Calculated properties

Calculations on Pb₂Ge₂Se₃Te₃ (Cm) with SCAN yield a density of states N(E) averaged over approximately E_F ± 0.2 eV of 0.442 states/eV per atom.